Calculated properties

Task: estimate the HSE result for the InSrP (100) surface (P4/nmm, no. 129) (10.7 Å thick film) (remark: doubtful: it includes the strain energy of another functional's geometry).
Answer: surface energy per unit area 0.8 J/m^2

Task: estimate the GGA-PBEsol result for the (010) surface of Hf3TaNb2C6 (C2/m) (9.6 Å film).
Answer: WF 3.7 eV

Task: estimate the HSE result for the Al₂Sc (10-10) surface (P6₃/mmc, no. 194) (13.8 Å thick film).
Answer: WF 3.6 eV

Task: estimate the GGA-PBEsol result for cadmium replacing indium in TlSe-type GaInTe₂ (1 of 8 replaced).
Answer: substitution energy 0.5 eV

Q: What does PBEsol+DMFT give for a neutral molybdenum vacancy defect (site 1 of 2) in Mo₂WTaS₈ (Pm, no. 6) (supercell of 24 atoms)?
A: The largest screened d-shell local moment in the paramagnetic phase is 0.116 μ_B and the largest instantaneous d-shell magnetic moment is 1.741 μ_B.

Q: What does r²SCAN give for a neutral magnesium vacancy defect (site 2 of 3) in ZnMg₅O₆ (P-3m1, no. 164) (supercell of 48 atoms)?
A: The average outward breathing displacement of the defect's nearest neighbours is 0.110 Å and the largest host-atom relaxation distance is 0.110 Å.

Task: estimate the MS0 result for GdMg₃ (Fm-3m, no. 225) (remark: not the ground state).
Answer: N(E) within ~0.4 eV of EF 0.464 states/eV per atom, DOS spin polarization near EF 5.71 % and maximum atom-resolved spin moment 7.053 μ_B

Q: What does HSE give for a neutral selenium antisite on the mercury site in Zn₂HgSe₂Te (P3m1, no. 156) (24-atom supercell, referenced to the pure elements) (remark: doubtful: it includes the strain energy of another functional's geometry)?
A: The energy of formation is 2.2 eV.